compound  space group  case  method  result
NbTi5C6  P-3m1  W substituting for Ti (site 1 of 3), 1 in 20  r2SCAN  lattice constant a 3.081 Å; lattice constant c 15.08 Å; mean distance from the doped site to its 6 nearest neighbours 2.158 Å; change in volume per atom -0.067 %
In3Ga2P5  Imm2  -  HSE06  lattice constant a 4.040 Å; lattice constant b 20.21 Å; lattice constant c 5.744 Å; density 4.523 g/cm³; mean distance to the nearest neighbour 2.428 Å; shortest distance between two atoms 2.370 Å